Simulation summary

formula  symmetry  functional  lead of parallel spins over the best other order [meV per magnetic atom]
Ba3OsN3  P63/m  r2SCAN+rVV10  -54